Compound, Space group, Theory, Remark, Energy of formation [eV/atom]
ScRhGe, P-62m, DFT (LDA), doubtful: it includes the strain energy of another functional's geometry, -1.04
tetragonal RbAlSiO4, No. 82, revTPSS, -, -2.79
trigonal Pd2AgSn2, No. 164, PET-OMAD-S (machine-learned potential), -, -0.40
monoclinic Ga2AlTe3, No. 12, r2SCAN+D3(BJ), -, -0.43